First-principles data

According to r2SCAN meta-GGA, oxygen vacancy near the a-SiO2/a-InGaZnO4 interface (at a depth of 0.8 Å in amorphous InGaZnO4 from interface 1) (remark: one site in one model; one charge is only metastable; includes a wider rearrangement of the stack; an unsure charge correction; a lower structure may be missing; the same calculation in HSE06 missed its lab check) has an E(+2/+1) − E_V, with E_V of amorphous InGaZnO4 of 2.77 eV.

At the TASK level, C on O's site near the interface of amorphous Al2O3 on amorphous InGaZnO4 (0.1 Å into the amorphous InGaZnO4 from interface 2) (remark: one site in one model; a metastable level in HSE06; the glass itself may hold the carrier; includes a wider rearrangement of the stack; an unsure charge correction; its depth differs with its charge; the same calculation in HSE06 missed its lab check) shows an E(+3/+2) − E_V, with E_V of amorphous InGaZnO4 of 2.03 eV.